Calculated properties

* RuH(PF$_3$)$_2$(a) → RuH(PF$_3$)(a) + PF$_3$(a) at the Al-terminated RuAl(100) surface: RPBE//rev-vdW-DF2 (remark: this method puts whole depositions too far uphill; an adsorbate has partly split) reaction energy for separately adsorbed reactants and products 0.30 eV
* non-crystalline In–Ga–Zn oxide with [In]:[Ga]:[Zn] = 4:2:3, O atom (bonded to 1 In and 2 Ga; to 2 In and 1 Ga without the defect; 3.79 Å from the defect) at an O vacancy holding one H (charge +1; as H on metal; the missing O was bonded to 1 In, 1 Ga and 2 Zn; nearest metals Zn at 1.9 Å, Zn at 2.0 Å, Ga at 2.9 Å, Ga at 3.0 Å and In at 3.7 Å): r2SCAN (remark: not checked against measurements; a learned potential made the glass; includes a lasting rearrangement of the glass; without the cell's charged background, about 0.2 eV higher per unit of positive charge; with the core hole its sign may differ) initial-state chemical shift of the O 1s binding energy from its mean in the defect-free film -0.53 eV, initial-state O 1s core-level binding energy shift relative to the same atom in the defect-free structure -0.24 eV
* titanium (space group P6$_3$/mmc, no. 194), H–vacancy complex, H at a site neighboring 5 Ti: RPBE on rescaled r2SCAN geometries interstitial H–vacancy binding energy without zero-point correction (positive = attractive) 0.25 eV, E$_b$(H–vacancy) for interstitial H (positive = bound, incl. r²SCAN ZPE) 0.23 eV
* pre-reactive complex in the gas-phase reaction of MoOCl$_4$ with C$_6$H$_5$OH to give MoO(OC$_6$H$_5$)Cl$_3$ and HCl, singlet; second reactant: a molecular model of a phenolic hydroxyl; surface modeled: an oxidised carbon mask, or a resist: ωB97X-D3(BJ) d(H–Cl) for the bond formed by the reaction 2.78 Å, Mayer bond order of the H–Cl bond formed in the reaction 0.00
* AlCl3 on GaN(10-10) where each outermost Ga holds one NH2 and each outermost N holds one H, adsorbed without dissociation, 1.01/nm²: RPBE-D3//r2SCAN+rVV10 (remark: not checked against measurements) adsorption energy per half Al$_2$Cl$_6$ molecule consumed, free Al$_2$Cl$_6$ as reference -1.95 eV
* c-elemental silicon, Sn–C defect pair (Sn$_\text{Si}$–C$_\text{i}$), q = 0, point group Cs: RPBE at r2SCAN's lattice mean bond length d_C–Si from the defect C to its 3 nearest Si atoms (64-atom host supercell, 1×1×1 k-mesh) 1.779 Å
* hydroxylated (101) surface of α-cristobalite SiO$_2$ with 4.9 single silanol groups nm⁻², etch step (*CH2)2(*O)SiF + HCl(g) → (*CH2)(*O)SiClF + *CH3 (HCl breaking the Si-C back bond; CH2 in place of two of the site's O neighbours), in-plane supercell area: 1.63 nm2: r2SCAN+rVV10 (remark: this method missed its lab check on barriers) E(TS) − E(adsorbed state) 1.99 eV, transition-state energy relative to the separated reactants 1.48 eV, E$_b$,rev 1.53 eV
* Ag (space group Fm-3m), Pt on Ag's site: RPBE (remark: the same calculation in PBEsol missed its lab check) isotropic elastic dipole (positive for lattice expansion) -2.1 eV
* tetragonal (P42/nmc) ZrO2 with Se on 1.56% of the anion sites, no applied stress or strain, modeled with a Zr$_{32}$O$_{63}$Se cell: PBEsol (remark: not checked against measurements; the tetragonal cell is distorted, and is tetragonal only on average) min(a$_{pc}$, b$_{pc}$, c$_{pc}$) 5.107 Å, intermediate-length cell edge in the pseudocubic setting 5.107 Å, longest pseudocubic lattice parameter 5.242 Å
* reaction cod* → cyclo[CCH2CH2CHCHCH2CH2CH]* + H* on Ir(111), cod: 1,5-cyclooctadiene: RPBE//rev-vdW-DF2 (remark: not checked against measurements) reaction energy for separately adsorbed reactants and products -0.35 eV
* gas-phase reaction Hf(nBu)(NMe2)3 → Hf(NMe2)3 + nBu: ωB97M-V//PBE0-D3(BJ) (remark: not checked against measurements) bond dissociation enthalpy at 298 K 323.4 kJ mol⁻¹, reaction free energy at 298 K and 1 bar 264 kJ mol⁻¹, reaction free energy at 500 K and 1 bar 222 kJ mol⁻¹, reaction free energy at 700 K and 1 bar 180 kJ mol⁻¹
* loss of NH$_3$ from SiF$_4$(NH$_3$) to give SiF$_4$ in the gas phase: CCSD(T)//ωB97X-D3(BJ) (remark: not checked against measurements) bond dissociation energy D_0 0.26 eV
* clean Mo(110), bis(ethylbenzene)molybdenum adsorbed on a full inhibitor layer of butylphosphonic acid (bound by BuPO3H2 → PC4H10O3* + ½ H2; 5.9 per nm²), in-plane cell area 1.54 nm², pressure of the gas 10 Pa: transition-state theory on rev-vdW-DF2//r2SCAN+rVV10 (remark: not checked against measurements; with estimated vibrations) log₁₀ of the equilibrium fractional surface coverage of the undissociated molecule at 250 °C, reactions excluded -11.2
* Co interstitial in hydrogenated amorphous silicon carbonitride (a-SiCN:H, 39 at.% H), ensemble mean over amorphous models, lowest-energy site in each: DD-PBE0 on r2SCAN geometries (remark: not checked against measurements; the glass is a bond-switching model; this method may prefer other sites) (+2/+1) level relative to the valence band maximum 1.49 eV, (+1/0) level relative to the valence band maximum 3.08 eV
* Ruddlesden-Popper Ba2TiO4, (001) film at +2% biaxial strain, space group Cmcm, the ideal Ruddlesden-Popper cell's axes a ≤ b: PBEsol on r2SCAN+rVV10 geometries (remark: not checked against measurements) average a-axis dynamical effective charge of oxygen -2.74 e, mean oxygen dynamical effective charge along the b axis -2.74 e, average dynamical effective charge of oxygen in the c direction -2.71 e
* beta-gallium sesquioxide (space group C2/m, no. 12), interstitial N atom, charge -1, on the O site with 3 Ga at 1.84 to 1.94 Å, atom: N with 1 O at 1.44 Å and 3 Ga at 1.91 to 1.99 Å, part of the defect: PBEsol ΔSCF on r2SCAN geometries (remark: such values missed their lab check) N 1s BE shift referenced to the nitrogen-on-oxygen defect with charge -1 2.34 eV
* AlH2(Me-amd) adsorbed on Al/Sc-terminated Al3Sc(111), Me-amd: N,N'-dimethylacetamidinate: rev-vdW-DF2 (remark: this method missed its lab check; some starts fell apart, so it may be short-lived) E$_{ad}$ (negative = bound) -1.47 eV, E$_f$ (vs. Al(s), CH$_4$(g), NH$_3$(g), H$_2$(g)) 2.63 eV
* isolated Al atom on a single MoS$_2$ layer: HSE06+D3(BJ)//r2SCAN+rVV10 (remark: the same calculation in r2SCAN+rVV10 missed its lab check on metal adatoms; the program warned about an electronic state) adsorption energy relative to the free atom (negative = bound) -1.715 eV
* bare Rh(111), O atom (bonded to H and C, and to Rh of the surface) of intact adsorbed iPrOH, coverage 1.01 per nm²: r2SCAN on r2SCAN+rVV10 geometries ground-state q$_{Bader}$(O) -1.15 e, final-state partial charge on O from Bader analysis, including the charge of the core hole -0.83 e, screening electrons gained by the adsorbate with the core hole (Bader count, which overstates charge transfer) 0.42
* Tl solute at the Σ9(221)[1$\bar{1}$0] STGB in fcc Au, one segregated atom for every 0.77 nm² of boundary: r2SCAN (remark: not checked against measurements) free-surface segregation energy, ΔE$_{seg}$^FS, relative to substitutional solute in bulk Au, for the lowest-energy site on either fracture surface (negative = segregation favored) -1.31 eV
* Sc-substituted wurtzite GaN (33.3% of all cation sites) with neighboring c-plane cation layers filled one by one, no external stress, supercell composition Ga$_{32}$Sc$_{16}$N$_{48}$, one polar domain: LDA (remark: not checked against measurements) elastic constant C$_{11}$ 296 GPa, elastic constant C$_{12}$ 128 GPa, elastic constant C$_{13}$ 120 GPa, elastic constant C$_{33}$ 291 GPa, elastic constant C$_{44}$ 56 GPa
* dimerized Ge(100)-(2×1), θ(H) = 1 ML, one H on every dimer atom, reaction Ge-H* + Sn(NMe2)4 → Ge-Sn(NMe2)3* + HNMe2 (ligand exchange on a hydrogen-ended surface), 1.28 nm² simulation cell: r2SCAN+rVV10 (remark: not checked against measurements) binding energy before reaction (negative if bound) -0.72 eV, reaction energy after desorption of the gaseous product, relative to the separated reactants -1.37 eV, ΔE$_{rxn}$ from the separated reactants to the adsorbed products, prior to desorption -1.67 eV, E$_{des}$ (product) 0.30 eV
* gas-phase reaction SiO → O + Si: r2SCAN+rVV10//PBE0-D3(BJ) (remark: not checked against measurements) ΔH_298K of reaction 785.8 kJ mol⁻¹
* tetragonal P42/nmc HfO$_2$ with Tb substituting 12.5% of the cation sites and charge-compensating vacancies on 3.12% of the O sites, fully relaxed, single Hf$_{28}$Tb$_4$O$_{62}$ SQS: r2SCAN+rVV10 (remark: the tetragonal cell is distorted, and is tetragonal only on average) density ρ 10.254 g cm⁻³